Simulation summary

[r²SCAN] Al2ZnSe2S2 in C2, 600 K: a-axis κph within one 100 nm crystallite = 2.6 W/(m·K), κL along b in a single 100 nm grain = 3.0 W/(m·K), lattice thermal conductivity along the c axis within a single 100 nm grain = 2.8 W/(m·K)
[r²SCAN] Be2Zn2K2Si3O11 in Imma, 600 K: a-axis κph within one 100 nm crystallite = 1.9 W/(m·K), κL along b in a single 100 nm grain = 1.7 W/(m·K), lattice thermal conductivity along the c axis within a single 100 nm grain = 1.2 W/(m·K)